DFT results

* gallium nitride, (As_N–P_N) defect complex, net charge +2 e: DFT-r2SCAN Ga Bader charge (one atom, 1.9 Å from the defect center) 1.28 e, average net Bader charge of 2 gallium atoms at a distance of 2.7 Å from the defect centre 1.48 e, average net Bader charge of 2 gallium atoms at a distance of 2.8 Å from the defect centre 1.46 e, average net Bader charge of 2 nitrogen atoms at a distance of 2.9 Å from the defect centre -1.60 e, average net Bader charge of 2 nitrogen atoms at a distance of 3.1 Å from the defect centre -1.57 e, N Bader charge (one atom, 3.5 Å from the defect center) -1.60 e
* wurtzite AlN in P63mc, interstitial H, net spin 1 μB at charge 0 and 0 μB at charge -1: HISS + one-dimensional multiphonon theory with HSE06 coupling (remark: one charge is never the lowest (negative U); such values missed their lab check badly, and real capture can be far faster) electron trapping cross-section at 300 K, direct multiphonon mechanism, trap charge 0 before capture 1e-20 cm²
* gas-phase dissociation ScMe⁻ → Sc + CH3⁻: ωB97M-V//ωB97X-D3(BJ) (remark: not checked against measurements) energy of dissociation at 0 K 2.77 eV
* the second transition state in the aqueous cleavage of the Si-O bond of Si(OH)3-OSi(OH)3 (a cluster model of SiO2) by F⁻, 3 further explicit waters, etchant at 1 mol/L, associative path; at this point: Si-O breaks: ωB97M-V/SMD//B3LYP-D4 WBI(Si–O_leaving) 0.20, IAO charge on the central Si atom 1.94 e, leaving-oxygen IAO charge -1.07 e
* α-cristobalite SiO2(101) with 4.9 single silanols per nm², C atom (in a molecule with no bond to the surface; bonded to 2 H, N and C; one of 3 alike) of intact adsorbed NEt3, coverage 0.61 per nm²: r2SCAN ΔSCF on r2SCAN+rVV10 geometries (remark: not checked against measurements) core-level C 1s binding-energy shift (relative to C bonded to 2 H, N and C in gaseous NEt3) 0.47 eV, initial-state part of the C 1s shift (relative to C bonded to 2 H, N and C in gaseous NEt3) 1.07 eV, final-state (screening) part of the C 1s shift (relative to C bonded to 2 H, N and C in gaseous NEt3) -0.60 eV
* gas-phase dissociation WO2Me⁺ → WO2 + CH3⁺: ωB97M-V//ωB97X-D3(BJ) (remark: not checked against measurements; spin-contaminated) energy of dissociation at 0 K 4.44 eV
* reaction Re(O)H(g) + e⁻ → ReH(g) + O⁻(g): CCSD(T)//ωB97X-D3(BJ) (remark: not checked against measurements; some of this molecule's thresholds have a large triples correction; includes a large, rough spin-orbit shift; a ground state's spin is unsure) thermochemical threshold Eth(0 K) 4.95 eV
* Rh Σ5 (001) twist GB (fcc) with Zr, solute concentration at the boundary of 1 atom/0.72 nm²: DFT-PBEsol (remark: only its sign in r2SCAN was checked against measurements) Rice-Wang strengthening energy per solute atom (positive = strengthening, negative = embrittling), solute in its most stable site on either fracture surface 0.05 eV
* MoBe12 in I4/mmm, r2SCAN structure: LAK ballistic-limit conductance per cross-sectional area, current crossing the (001) plane 0.405 ×10¹⁵ S/m², ballistic-limit conductance per cross-sectional area, current crossing the (100) plane 0.292 ×10¹⁵ S/m², ballistic-limit conductance per cross-sectional area, current crossing the (110) plane 0.306 ×10¹⁵ S/m², ballistic-limit conductance per cross-sectional area, current crossing the (101) plane 0.382 ×10¹⁵ S/m², ballistic-limit conductance per cross-sectional area, current crossing the (111) plane 0.368 ×10¹⁵ S/m²
* intermediate in the aqueous oxidation of the Si-Si bond of SiH2(OH)-SiH2F (a cluster model of silicon) by peracetic acid, 3 further explicit waters, etchant at 1 mol/L, multistep oxidation; at this point: with the bond whole: B3LYP-D4/C-PCM Si–Si_LG distance (LG: leaving group) 2.354 Å
* Hf(NEtMe)4 adsorbed on bare RuO2(110), 0.85 intact molecules per nm²: r2SCAN+rVV10 (remark: this method missed its lab check; partly dissociated, with a bond stretched by over 18%; the slab's magnetism is unchecked; the slab's magnetism is probably much exaggerated; at best metastable, as a reacted form is lower in r2SCAN+rVV10) Ead (negative values indicate attraction to the surface) -3.66 eV
* amorphous Si3N4 with 4.3 NH2 and 4.3 NH per nm², surface N atom (bonded to H and 2 Si, and to Hf of the adsorbate; donating an H bond to N; 0.9 Å below the adsorbate-free surface's top heavy atom) beside reacted HfBr4 (split into Br3Hf (on N) and Br (on Si)), coverage 0.86 per nm²: r2SCAN ΔSCF on r2SCAN+rVV10 geometries (remark: its lab check passed, but had no case like this; one small patch, and a learned potential made the glass; the surface is metastable, as it has a lower form; other products may be lower) N 1s core ionization energy (relative to the vacuum level of the surface with no adsorbate, calibrated using one experimental peak) 402.08 eV, N 1s core-level shift with respect to the substrate line 1.06 eV, initial-state part of BE(N 1s) − BE(substrate N 1s) 0.97 eV, final-state component of the N 1s CLS (referenced to the substrate line) 0.09 eV
* unsupported ultrathin film of rutile-phase GeO2 (P42/mnm) consisting of 3 cation planes parallel to (001), clean slab with symmetry constraints: one-shot HSE06 on r2SCAN+rVV10 orbitals and geometries (remark: not checked against measurements; keeps its phase only while its symmetry is held; the k-mesh can miss a band edge) two-surface average ionization energy (IE) 8.12 eV, E_vac − E_CBM averaged over both faces 5.75 eV, calculated E_gap (counting any surface states) 2.37 eV
* Mo(C2H4)F5(ads) → MoF5(ads) + C2H4(ads) on Mo(110): harmonic transition-state theory on optB88-vdW//rev-vdW-DF2 (remark: the same calculation in rev-vdW-DF2 missed its lab check on barriers) base-10 logarithm of the forward reaction rate constant in s⁻¹ at 200 °C 12.2, base-10 logarithm of the forward reaction rate constant in s⁻¹ at 300 °C 12.3, base-10 logarithm of the forward reaction rate constant in s⁻¹ at 400 °C 12.4, log10 of the backward rate constant in site⁻¹ s⁻¹ at 300 °C and unit coverages -0.2
* amorphous Al2O3 with 7.2 OH per nm², bis(ethylcyclopentadienyl)ruthenium adsorbed on a full inhibitor layer of acetic acid (bound by AcOH + OH* → C2H3O2* + H2O; 5.4 per nm²), 1.11 nm² cell, gas at 10 Pa: transition-state theory on r2SCAN+rVV10 (remark: not checked against measurements; crowded by its periodic images; one patch of a glass that a learned potential made; the reference layer relaxed to a lower form; the slab has a lower form; with estimated vibrations) common logarithm of the fraction of sites occupied by the intact molecule at equilibrium at 250 °C, disregarding reactions -7.3
* an isolated pair of neutral Ag and Te atoms, lowest electronic state found, positive if the Te end is positive: scalar-relativistic r2SCAN dipole moment μ at an interatomic distance of 0.35 Å -0.43 D, dipole moment μ at an interatomic distance of 0.4 Å -0.61 D, dipole moment μ at an interatomic distance of 0.45 Å -2.96 D, dipole moment μ at an interatomic distance of 0.5 Å -3.21 D, dipole moment μ at an interatomic distance of 0.6 Å 1.23 D, dipole moment μ at an interatomic distance of 0.7 Å 1.05 D